Calculated properties

Calculations on h-BN [P63/mmc] (+2% uniaxial strain along [11-20]) with rev-vdW-DF2 (remark: doubtful) yield a directionally averaged hole effective mass (harmonic mean) of 0.987 m₀.
With PBE+D3, we obtain for SnGeSi4N8 [Pm] (-2.4% uniaxial strain along [100]) a directionally averaged hole effective mass (harmonic mean) of 1.458 m₀.
Calculations on a sheet of Ga4TeSeS2 with LDA yield a directionally averaged hole effective mass (harmonic mean) of 0.209 m₀.
Calculations on rhombohedral aluminum carbide (+1.6% biaxial strain in the (0001) plane, other dimensions held) with PBE+D3 yield a directionally averaged hole effective mass (harmonic mean) of 0.760 m₀, a strain energy Es of 7.928 meV/atom and a mean in-plane normal stress in the tension-positive convention of 6.708 GPa.
Calculations on rhombohedral CdSe3Te4Zn6 [R3m] with r2SCAN yield a directionally averaged hole effective mass (harmonic mean) of 0.338 m₀.
Calculations on Sc5Al3N8 [R-3m] (at 12 GPa) with PBEsol (remark: doubtful: the gap is so narrow that the bands may be inverted) yield a directionally averaged hole effective mass (harmonic mean) of 0.435 m₀.
Calculations on tetragonal AsMn2Na2Sb [P4mm] (+2.4% uniaxial strain along [110]) with PBEsol (remark: doubtful: the gap is so narrow that the bands may be inverted) yield a directionally averaged hole effective mass (harmonic mean) of 0.447 m₀.
With PBE, we obtain for rhombohedral Ge5N8Zr [R-3m] a directionally averaged hole effective mass (harmonic mean) of 0.184 m₀.